cubic C (carbon) (Fd-3m), substitutional Na atom (Na_C), charge -1, spin 1, about C2v symmetry, nucleus: C with 4 C at 1.54 to 1.56 Å, 2.56 Å from the atom with the most spin, mean of 2 alike | PBEsol on HSE06 geometries (remark: not a gapped ground state in this method) | A_iso(¹³C) 2.64 MHz | dipolar part of the ¹³C hyperfine interaction, (A∥ − A_iso)/2 -0.57 MHz | N↑ − N↓ in the atom's Voronoi cell 0.011 electrons
β-Si₃N₄(0001) (NH₂: 6.0 nm⁻², NH: 6.0 nm⁻²), etch step (*N)2(*NH)Si(CH3) + H2O(g) → (*N)2(*NH)Si(OH) + CH4(g) (H2O replacing CH3), simulation box with 1.50 nm² in-plane area | HSE06-D3(BJ)//r2SCAN+rVV10 (remark: r2SCAN+rVV10 missed its lab check on barriers; a lower path may exist; the saddle may be that of another motion) | ΔE‡ relative to the adsorbed reactants 3.22 eV | saddle-point energy relative to the separated-reactant asymptote 2.72 eV | ΔE‡_rev (adsorbed products → TS) 4.36 eV
amorphous In-Ga-O with In:Ga = 3:1, O atom (of those within 4 Å) whose 1s level changes most at an O vacancy holding one H (charge +1) | HSE06 ΔSCF on r2SCAN geometries (remark: not checked against measurements; a learned potential made the glass; without the cell's charged background, about 0.2 eV higher per unit of positive charge; some sites aren't minima in HSE06; some sites include a lasting rearrangement of the glass) | average O 1s binding energy shift of 24 sites with respect to the O average in the defect-free film 0.20 eV | O 1s BE shift vs. the defect-free film's O mean (lowest of 24 sites) -0.53 eV | highest O 1s core-level shift among 24 sites, relative to the mean O 1s binding energy of the defect-free film 0.84 eV | average O 1s binding energy of the 4 sites bonded to 2 In and 1 Ga minus the average for O in the defect-free film 0.11 eV | mean shift in O 1s core-electron binding energy (ΔCEBE) across the 4 sites whose first coordination shell is 3 In, measured from the O average in the defect-free film -0.02 eV | average O 1s binding energy of the 5 sites bonded to 3 In and 1 Ga minus the average for O in the defect-free film 0.33 eV
normal Si–O bond near the SiO₂/GaN interface on the (1-100) face, 1.3 Å into the amorphous SiO2 from interface 1, total charge 0, reaction: among the atoms of Si-O + a free H atom, a step that forms O-H | r2SCAN + transition-state theory with a kT/h prefactor (remark: one path at one site in one model; a more direct path may be much lower; not checked against measurements) | decadic logarithm of the forward rate constant in 1/s, corrected for zero-point energy, at 125 °C 1.2 | decadic logarithm of the forward rate constant in 1/s, corrected for zero-point energy, at 400 °C 6.2
m-HfO₂(001), bare and reconstructed, then with O replaced by 2 F at 5.7 per nm², recoil ejection of HfF4 from the surface, 11.91 eV outward normal kick, whole HfF₄ moiety with shared ligands, anchored by 3 Hf-O and 3 F-Hf bonds, Hf 1.69 Å below the highest atom, 1.06 nm² cell, 0 K, 1 trajectory | r2SCAN molecular dynamics (remark: may be off, as the trajectory didn't conserve energy well) | ΔPE at 20.04 fs 1.83 eV | ΔPE at 38.04 fs 3.12 eV | ΔPE at 62.04 fs 4.52 eV | ΔPE at 89.04 fs 6.30 eV | ΔPE at 123.65 fs 7.81 eV | ΔPE at 164.52 fs 7.80 eV
amorphous SiO₂ with a surface OH density of 4.1 nm⁻², band of the Si-O stretch of O bonded to Hf and Si (mixed with the bend of OH bonded to Si; 2 modes per cell) at the reacting site before the step O-H* + O-Hf(NEtMe)3* → (O)2Hf(NEtMe)2* + HNEtMe (earlier: Hf(NEtMe)4 binds at O-H and loses NEtMe as HNEtMe), computational cell 1.5 nm² in area | rev-vdW-DF2 (remark: such values missed their lab check in r2SCAN+rVV10; one small patch, and a learned potential made the glass) | intensity-weighted harmonic frequency ΣI_iω_i/ΣI_i 960 cm^-1
O vacancy with extra NH, near the a-HfO₂/a-InGa₃Zn₂O₈ interface, at a depth of 0.7 Å in amorphous InGa₃Zn₂O₈ from interface 1 | TASK (remark: one site in one model; a metastable level in HSE06; the passivant doesn't stay bonded at the defect; includes a wider rearrangement of the stack; the same calculation in HSE06 missed its lab check) | +5/+4 CTL referenced to the VBM of amorphous InGa₃Zn₂O₈ 1.67 eV
cubic AlN (aluminum nitride) (F-43m), cleavage on the (110) plane, cleaved between atomic layers 1.54 Å apart, each surface terminated by both Al and N | r2SCAN | decohesion stress at 1.05 Å opening without atomic relaxation 33.0 GPa | decohesion stress at 1.4 Å opening without atomic relaxation 21.7 GPa | decohesion stress at 1.9 Å opening without atomic relaxation 10.5 GPa | decohesion stress at 2.6 Å opening without atomic relaxation 3.64 GPa | decohesion stress at 3.6 Å opening without atomic relaxation 0.83 GPa
cubic AlSc (Pm-3m), dissolved Co, Δμi ≤ 0 and vacancy E_f ≥ 0 as the only bounds on the rich limits, no limits from other compounds | PBEsol on r2SCAN geometries (remark: the same calculation in r2SCAN missed its lab check; may not be converged with the cell's size; this route is in doubt) | activation energy for Sc-vacancy-mediated diffusion at equilibrium under Sc-rich conditions, referenced to the most stable site 4.07 eV | equilibrium activation energy Q for diffusion via Sc vacancies in the Al-rich limit, measured from its lowest-energy site 1.71 eV
molybdenite (molybdenum disulphide) (P6₃/mmc), Cl–N complex (Cl_S–N_S), 2H polytype, at the measured lattice, charge -1, Cs symmetry, local vibrational mode: the highest of 4 | r2SCAN | harmonic ¹⁴N → ¹⁵N isotope shift for the defect N atom -18.9 cm^-1
YAG (Y3Al5O12) (Ia-3d), vanadium (V, which isn't a vacancy) on Al's site, on the 16a site with 6 O neighbours at a mean 1.92 Å | r2SCAN with HSE06 band edges (remark: such peaks were too low in GaN; this method missed its lab check on levels) | emission maximum assuming radiative hole capture by a center of charge 0 2.16 eV
vanadium on Mo's site beside O on Se's site in free-standing monolayer 2H-MoSe2 | rev-vdW-DF2 (remark: such values missed their lab check) | transition level ε(+1/0) measured from the VBM -0.27 eV | transition level ε(+1/0) measured down from the CBM 1.77 eV | (+1/0) charge transition level relative to the vacuum level -5.81 eV | transition level ε(0/-1) measured from the VBM 0.50 eV | transition level ε(0/-1) measured down from the CBM 0.99 eV | (0/-1) charge transition level relative to the vacuum level -5.03 eV
sphalerite (zinc sulphide), In interstitial migration, path: the lowest for long-range travel, charge +1 | PBEsol (remark: a rival form or path lies close; not checked against measurements) | lowest eigenvalue of the saddle-point elastic dipole tensor relative to the orientation-averaged ground state (positive for lattice expansion) -2.8 eV | intermediate principal value of the saddle-point elastic dipole tensor relative to the orientation-averaged ground state (positive = expansive) -2.7 eV | largest eigenvalue of ΔPij = Pij(saddle) − ⟨Pij(ground state)⟩ averaged over orientations (positive for lattice expansion) 11.6 eV
amorphous In-Ga-Zn-O (In:Ga:Zn = 1:3:2), Zn atom (bonded to 4 O; 3.67 Å from the defect) at an O vacancy with one H 2.5 Å away (charge -1; as H on metal; the missing O was bonded to 2 In, 1 Ga and 1 Zn; the metals nearest to the vacant site are In at 1.8 Å, In at 1.9 Å, Ga at 2.3 Å, Zn at 2.5 Å and Zn at 3.7 Å) | HSE06 on r2SCAN geometries (remark: such values missed their lab check; a learned potential made the glass; metals trap two of the electrons, and in HSE06 such forms are almost never as stable as charge +1) | nuclear quadrupole coupling constant C_Q of ⁶⁷Zn 22.1 MHz
amorphous In-Zn-O with In:Zn = 5:1, O atom (bonded to 3 In and 1 Zn at 2.12 to 2.35 Å), undefected host, quenched structure no. 3 | LAK on r2SCAN geometries (remark: such values missed their lab check; a learned potential made the glass) | oxygen-17 quadrupolar coupling C_Q 2.72 MHz
dissociation of adsorbed Si₃H₈ into SiH₃SiHSiH₃* and H* on Si-terminated TaSi₂(10-12) bearing 7.9 CH₃ per nm², slab area 1.53 × 10⁻¹⁴ cm² per cell | rev-vdW-DF2 (remark: this method missed its lab check on clean surfaces' barriers; the layer has a lower arrangement that the search missed; the saddle has no imaginary mode on a rigid slab; the surface itself rearranges; counts from the reactant's rearranged layer; the top may be too high, as its layer is in a higher form than the reactant's; the saddle is mainly another motion than the bond's breaking; it binds differently on the clean surface; further bonds break past the saddle) | ETS(covered) − ETS(clean), both relative to the gas phase 2.05 eV
trigonal yttrium oxyfluoride, Re atom occupying an Y lattice site (Re_Y) | HSE06 (remark: spin-orbit coupling matters here, and is left out; less sure for a partly filled d or f shell; the carriers may be the host's own; a charge may not be stable; the host's gap may be too narrow) | transition level ε(+4/+3) measured from the VBM 1.03 eV | transition level ε(+4/+3) measured down from the CBM 5.61 eV
4H-silicon carbide, Si self-interstitial (Siᵢ), 4H polytype, charge +1, spin 1/2, about C1 symmetry, nucleus: Si with 4 C at 1.82 to 2.03 Å and 1 Si at 2.35 Å, 3.43 Å from the atom with the most spin | r2SCAN on HSE06 geometries (remark: this charge is never the stable one; probably depends on the cell's size; sensitive to the k-mesh) | N↑ − N↓ in the atom's Voronoi cell 0.068 electrons
hexagonal boron nitride, B–vacancy complex (B_N–Vac_N), at the measured lattice, charge +1, atom: B with 2 N at 1.37 to 1.38 Å, 1.6 Å from the defect | r2SCAN ΔSCF (remark: such values missed their lab check, which had only other elements) | B 1s BE shift vs. pristine crystal 1.94 eV | initial-state term of ΔEB(B 1s) (defective minus perfect crystal) 2.92 eV | final-state relaxation contribution to the B 1s BE shift from the perfect-lattice value -0.98 eV
cubic yttria, Au atom occupying an Y lattice site (Au_Y), 24d Wyckoff site with 6 oxygen neighbors, average site–O distance 2.28 Å | r2SCAN (remark: the spin is unsure) | unpaired-spin count for q = -4 0.0
Ge,Sn-codoped polar orthorhombic ZrO₂ (Pca2₁) with 6.25% Ge and 6.25% Sn on the cation sites, stress-free, one Zr₂₈Ge₂Sn₂O₆₄ SQS, homogeneous ferroelectric reversal, oxygen shifting across the cation planes via the Pbcm phase | LDA (remark: not checked against measurements) | ΔEsw (switching barrier) 133.1 meV per formula unit | total energy change on polarization reversal with the dopant configuration frozen 0.1 meV per formula unit | half the switched polarization along c 78.4 μC cm⁻²
a-GeS₂, reaction Ge-S + NH3 → Ge-NH2 + H-S of one molecule with one Ge-S bond, averaged over 3 representative bonds | r2SCAN+rVV10 (remark: barely checked against measurements; a learned potential made the glass; probably about 0.2 eV too low, to judge by coupled cluster on molecules; at some sites a higher saddle may lie on the way; at some sites it includes the molecule's move from another atom, where it may react more easily) | Ea (from the molecule's lowest state next to the bond) 1.26 eV
HfZrO₄ (HZO) (Pc), F–Ta complex (F_O–Ta_Hf), polar orthorhombic phase, Hf and Zr in alternate (001) planes, charge -1, spin 1/2, on the O site with 2 Hf and 2 Zr at a mean 2.19 Å, about C1 symmetry, nucleus: Ta with 6 O at 1.99 to 2.42 Å and 1 Zr at 2.91 Å, part of the defect and with the most spin | HSE06 (remark: transition-metal guests' couplings missed their lab check; this charge is never the stable one; much of the isotropic part may be the PAW potential's error; the PAW potential made test molecules' isotropic parts too large; the orbital term is left out, and may be large; the isotropic part lacks core polarization; in a test radical the isotropic part was over 25% off the all-electron value) | Fermi contact term of the ¹⁸¹Ta hyperfine coupling -155 MHz
the reaction SiF(CH3)3* → SiF(CH3)2* + CH3* on Pt(111) | harmonic transition-state theory on RPBE//rev-vdW-DF2 (remark: the reactant is unbound in this method, so this means little) | 200 °C forward rate constant, log10(k/s⁻¹) -3.9 | 300 °C forward rate constant, log10(k/s⁻¹) -1.2 | 400 °C forward rate constant, log10(k/s⁻¹) 0.7
Mo-O bond breaking by H₃PO₄(aq) in MoO₃ modeled as a MoO₂(OH)-OMoO₂OH cluster, no further explicit waters, etchant at 1 mol/L, a path on which the metal first binds the new group | B3LYP-D4/C-PCM (remark: this method missed its lab check; the metal has fewer neighbors than in many solids, so may react far more easily than its film; the metal may hold too few waters; ωB97M-V's barriers on metals are below measured ones; forms with a further bridge, which can be much lower, were left out) | Gibbs free energy rise ΔG (25 °C, between the two barrier-defining points of ωB97M-V) 33.1 kJ/mol
amorphous In-Ga-O with In:Ga = 1:5, Ga atom (bonded to 4 O; 3.47 Å from the defect) at interstitial H (charge +1; as a hydroxyl; nearest metals Ga at 2.5 Å, Ga at 2.6 Å, In at 2.8 Å, Ga at 2.8 Å and In at 2.9 Å) | r2SCAN (remark: not checked against measurements; a learned potential made the glass; without the cell's charged background, about 0.2 eV higher per unit of positive charge; with the core hole its sign may differ) | initial-state Ga 1s core-level binding energy shift relative to the Ga average in the defect-free film -0.15 eV | ΔEB(Ga 1s, initial state) with respect to the same site in the defect-free cell 0.07 eV
GaN (gallium(III) nitride), F–Fe complex (F_N–Fe_Ga), most stable geometry for each charge state | DD-r2SCAN (remark: not checked against measurements) | relaxation volume in charge state +1 with the Fermi level at the valence band maximum 7.5 Å3 | defect relaxation volume in charge state +1 at EF = E_CBM 13.6 Å3 | formation energy shift per percent of tensile biaxial (001) strain, q = +1, at EF = EV -191 meV/% | minimum ∂E_form/∂ε over orientations, uniaxial tension along [100] with lateral relaxation, charge state +1, Fermi level at Ev -68 meV/% | upper limit over orientations of the formation energy vs. tensile strain slope, uniaxial stress along [100], charge +1, Fermi energy at the valence band edge -57 meV/%
substitutional Si on the Hf site near the interface of orthorhombic Hf₀.₅Zr₀.₅O₂(100) on amorphous SiO₂, depth 4.5 Å in o-Hf₀.₅Zr₀.₅O₂ (from interface 1), 7-fold O-coordinated site | HISS (remark: one site in one model; shallow levels aren't counted) | stable charge state (EF at VBM of orthorhombic Hf₀.₅Zr₀.₅O₂) 0.00 e | lowest-formation-energy charge state at the CBM of orthorhombic Hf₀.₅Zr₀.₅O₂ -2 e
gaseous MoO(OH)Cl2F | ωB97X-D3(BJ) | permanent electric dipole moment (μ) 2.74 D
hexagonal TaN (tantalum mononitride) (P-62m), Ge atom occupying a Ta lattice site (Ge_Ta), lowest-energy inequivalent site | RPBE on r2SCAN geometries (remark: not checked against measurements; may not be converged with the cell's size) | solution energy of Ge relative to bulk Ge and bulk Ta 3.34 eV
N dangling bond (backed by two Si and one Ga) near the interface of Si₃N₄ on the polar faces of GaN, interface 1, GaN (0001) (Ga face)/amorphous Si₃N₄, d = 1.3 Å into the Si₃N₄ | HSE06 (remark: one site in one model; the carrier is trapped on other atoms nearby; this method missed its lab check; includes rebonding) | vertical transition level relative to the valence band maximum of GaN, q = 0 → -1 2.83 eV | Franck-Condon shift in the final state of the 0 → -1 charge transition 1.78 eV | total mass-weighted displacement, 0/-1 4.7 amu^½ Å
near-interface Si vacancy, HfO₂/SiO₂ on (001) Si, at a depth of 1.7 Å in the Si from interface 1, between its upper (001) surface and SiO₂, site bound to 4 Si | HSE06 (remark: one site in one model; one charge is only metastable; a nearby site is lower; a lower state of another sort isn't counted; the defect moves or rebonds away from this site; includes a wider rearrangement of the stack; this method missed its lab check) | ε(+2/+1) − E_VBM, Si -0.04 eV | energy from the +2/+1 defect level up to the conduction band minimum of silicon 1.17 eV | +2/+1 CTL referenced to the VBM of amorphous SiO₂ 3.92 eV | (+2/+1) charge transition level below the CBM of amorphous SiO₂ 3.56 eV | +2/+1 CTL referenced to the VBM of amorphous HfO₂ 3.16 eV | (+2/+1) charge transition level below the CBM of amorphous HfO₂ 2.40 eV